| Formula | Case | Method | Remark | Result |
|---|---|---|---|---|
| pristine Cu(111) after an uptake of 6.1 I atoms nm⁻² | recoil ejection of I from the surface, momentum imparted along the outward normal to the topmost atom, I, held to the surface by 3 I-Cu bonds, 0.66 nm² surface cell at 0 K | r²SCAN | this method missed its lab check on differences between elements' cohesive energies | vertical dissociation energy for removing a neutral iodine atom at fixed geometry 2.84 eV |
| (111)-oriented Si slab with one Si-H bond per top atom, to which 1.7 HF per nm² is then added | recoil ejection of F from the surface, F atom 0.10 Å below the topmost atom, with 1 F-Si bond to the surface, recoil along the outward surface normal, 1.15 nm² cell, 0 K | RPBE on r2SCAN geometries | the same calculation in r2SCAN missed its lab check on differences between elements' cohesive energies | vertical dissociation energy for removing a neutral fluorine atom at fixed geometry 6.29 eV |
| rearranged form of fluorinated β-Ga2O3(010), with terminal F and bridging F | recoil ejection of F from the surface, kick along the outward normal to the F atom, which has 2 F-Ga bonds to the surface and lies 0.31 Å below the highest atom, 1.37 nm² cell at 0 K | r2SCAN+rVV10 on r2SCAN geometries | not checked against measurements | vertical dissociation energy for removing a neutral fluorine atom at fixed geometry 6.42 eV |
| pristine Mo(100) after an uptake of 7.6 S atoms nm⁻² | recoil ejection of S from the surface, momentum imparted along the outward normal to the topmost atom, S, held to the surface by 5 S-Mo bonds, 0.79 nm² surface cell at 0 K | r²SCAN | this method missed its lab check on differences between elements' cohesive energies | vertical dissociation energy for removing a neutral sulfur atom at fixed geometry 5.53 eV |
| hydroxylated monoclinic HfO2(-111), with 2.3 terminal OH and 2.3 bridging OH per nm², then modified (OH replaced by Br: 3.1 per nm²) | recoil ejection of Br from the surface, kick along the outward normal to the Br atom, which has 2 Br-Hf bonds to the surface and lies 0.29 Å below the highest atom, 1.31 nm² cell at 0 K | r2SCAN+rVV10 on r2SCAN geometries | not checked against measurements | vertical dissociation energy for removing a neutral bromine atom at fixed geometry 5.31 eV |
| pristine Al(111) after an uptake of 4.8 O atoms nm⁻² | recoil ejection of Al from the surface, Al launched straight out along the surface normal, 8×Al-Al + 2×Al-O bonds, 0.70 Å under the highest atom, A = 0.83 nm², T = 0 K | r²SCAN | this method missed its lab check on differences between elements' cohesive energies | vertical dissociation energy for removing a neutral aluminum atom at fixed geometry 6.22 eV |
| initially bare diamond(100), with symmetric dimers (2×1), then modified (added F: 15.8 per nm²) | recoil ejection of F from the surface, kick along the outward normal to the F atom, which has 1 F-C bond to the surface and is outermost, 1.01 nm² cell at 0 K | HSE06 on r2SCAN geometries | the same calculation in r2SCAN missed its lab check on differences between elements' cohesive energies | vertical dissociation energy for removing a neutral fluorine atom at fixed geometry 4.71 eV |
| initially clean MgO(100) in which O is replaced by 2 Cl, 0.7 per square nanometre | recoil ejection of Cl from the surface, momentum imparted along the outward normal to the topmost atom, Cl, held to the surface by 2 Cl-Mg bonds, 1.41 nm² surface cell at 0 K | RPBE on r2SCAN geometries | not checked against measurements | vertical dissociation energy for removing a neutral chlorine atom at fixed geometry 4.93 eV |
| clean TiN(100) surface after addition of 8.4 H/nm² | recoil ejection of TiH from the surface, TiH kicked collectively along the outward normal, 4 Ti–N + 1 Ti–H bonds to the surface, Ti depth 2.78 Å below the top atom, cell area 0.71 nm², 0 K | PBEsol on r2SCAN geometries | not checked against measurements | unrelaxed removal energy of neutral TiH (all atoms fixed) 9.07 eV |
| trigonal α-quartz SiO$_2$ (0001), bare and siloxane-reconstructed, then loaded with HF at 3.5 per square nanometre | recoil ejection of SiF(OH) from the surface, 1.44 nm² cell, 0 K, initial velocity along the outward normal given to the whole SiF(OH) unit, which is anchored by 2 Si-O bonds and whose Si sits 2.08 Å below the top atom | RPBE on r2SCAN geometries | not checked against measurements | unrelaxed removal energy of neutral SiF(OH) (all atoms fixed) 9.74 eV |